Within RPBE, volume diffusion of gold in iridium (remark: the same calculation in r2SCAN missed its lab check) is found to have an energy penalty for substitutional occupancy by Au relative to its most stable state there of 0.00 eV and an energy of substitutional Au paired with an Ir-site vacancy, relative to the lowest-energy Au state there of 1.25 eV.